HSE12s predicts that CoNiB2 (space group Amm2) has a calculated energy band gap of 0.00 eV.
DFT-PBEsol predicts that Au2InSn3 (space group P-4m2) has a softest optical mode frequency at q = 0 (negative if unstable) of 35.92 cm^-1, a phonon-limited basal-plane resistivity at 300 K of 19.41 uOhm cm, a phonon-induced electrical resistivity in the c direction at 300 K of 17.30 uOhm cm, an EPC constant λ of 0.573 and a mean free path of electrons at 300 K of 7.576 nm.
DFT-HSE06 gives MgSb2 (space group Pna21) a calculated energy band gap of 1.51 eV.
DFT-r2SCAN predicts that Ni3InSn2 (space group P6/mmm) has a softest optical mode frequency at q = 0 (negative if unstable) of 86.18 cm^-1.